{"formula": "Au2Ag7InSn2", "sg": "#38", "case": "Ag(Au)× center, 36-atom cell, from the pure elements", "xc": "r²SCAN", "defect formation energy [eV]": 0.1}